Calculated properties

crystal & case & theory & remark & energy relative to 1 perovskite SrZrO3 + 1 rock-salt SrO [meV per formula unit] \\
\hline
Sr$_2$ZrO$_4$ member of the Ruddlesden-Popper homologous series & no external stress & r²SCAN+rVV10 & not checked against measurements & 139.7 \\